We ran r²SCAN+rVV10 on ZrS2 (space group P63mc) and found that its DOS effective mass md* of the conduction band is 3.9 m₀, its effective density of states for electrons at T = 300 K is 2e+20 cm^-3, its energy separation to the next conduction band is 0.00 eV, its hole effective mass is 0.89 m₀, its density of states effective mass of holes is 3.1 m₀ and its effective density of states in the valence band at 300 K is 1.4e+20 cm^-3.
We ran r2SCAN meta-GGA on BaCaZr8(PO4)12 (space group P-1) and found that its DOS effective mass md* of the conduction band is 7.0 m₀, its effective density of states for electrons at T = 300 K is 4.7e+20 cm^-3, its energy separation to the next conduction band is 0.05 eV, its hole effective mass is 32 m₀, its density of states effective mass of holes is 19 m₀ and its effective density of states in the valence band at 300 K is 2.1e+21 cm^-3.